Simulation summary

zirconium molybdenum nitride ZrMoN in P4/nmm | r2SCAN-L | D(E) averaged from about 0.2 eV below to about 0.2 eV above E_F: 0.431 states/eV per atom
HfTiS2Se2 in P-3m1 | SG4 | D(E) averaged from about 0.4 eV below to about 0.4 eV above E_F: 0.356 states/eV per atom